Ta2Mo3S10, sheet / optB88-vdW / electron work function: 6.1 eV